Al6Co5Ru [Cmmm], (010) face, 12.1 Å film
functional: HSE06
WF: 4.7 eV

Cr8V [I4/mmm], (100) face, 4.2 Å film
functional: r2SCAN
remark: doubtful: the cells may be in different spin or electronic states, so their differences needn't come from the stated change
WF: 3.8 eV

GeZr2 [I4/mmm], (100) face, 5.8 Å film
functional: r2SCAN
WF: 3.5 eV

AgAl3Ti2 [P3m1], (11-20) face, 8.7 Å film
functional: HSE06
WF: 3.7 eV

PtSbSe [P3m1], (11-20) face, 3.9 Å film
functional: r2SCAN+SOC
WF: 4.9 eV

Al5Co2CuRu2 [P4/mmm], (110) face, 6.3 Å film
functional: PBEsol
WF: 4.9 eV

Al4PdY5 [P4/mmm], (110) face, 7.5 Å film
functional: PBEsol
WF: 3.7 eV

LaMgSi2 [I41/amd], (110) face, 7.6 Å film
functional: r2SCAN+SOC
WF: 3.6 eV

AlNi8 [I4/mmm], (001) face, 7.0 Å film
functional: r2SCAN
WF: 4.8 eV

CoNi4Si10 [I4/m], (101) face, 9.1 Å film
functional: HSE06
WF: 5.0 eV

Mo2Ta5 [R-3m], (0001) face, 13.0 Å film
functional: HISS
WF: 3.6 eV

Ti2RhS4 [C2/m], (001) surface, 10.4 Å film
functional: r2SCAN
WF: 5.2 eV

TiNb2Sn [F-43m], (110) surface, 4.6 Å film
functional: r2SCAN
WF: 4.2 eV

CoNi3 [P-6m2], (11-20) surface, 3.7 Å film
functional: HSE06
remark: doubtful: the cells may be in different spin or electronic states, so their differences needn't come from the stated change
WF: 4.2 eV

AuMg4PdPt2 [R-3m], (10-10) face, 5.2 Å film
functional: r2SCAN
WF: 4.0 eV

Mg2N2Zn [I4/mmm], (100) face, 6.3 Å film
functional: PBEsol
remark: doubtful
WF: 3.4 eV

C2TiV2 [Immm], (010) face, 6.0 Å film
functional: r2SCAN
WF: 4.0 eV

Ag2Ca3Mg [P4/mmm], (101) face, 10.4 Å film
functional: HSE06
WF: 3.2 eV

schreibersite (Fe2NiP), (110) face, 12.5 Å film
functional: PBEsol
WF: 4.8 eV

N6YZr5 [C2/m], (010) face, 9.7 Å film
functional: MS-PBEl
WF: 2.4 eV

C2RhU2 [I4/mmm], (001) face, 6.2 Å film
functional: optB86b-vdW
WF: 3.3 eV

Pt5Zn [P4/mmm], (101) face, 10.7 Å film
functional: HSE06
WF: 4.9 eV

Al2CuNiRu [I4mm], (100) face, 4.4 Å film
functional: HSE06
WF: 4.0 eV

Al2AuGaLa, film, in (100) orientation,, about 9 Å thick ({100} on the underlying tetragonal axes), with Sn for the outermost Al
functional: HSE12s
WF: 4.2 eV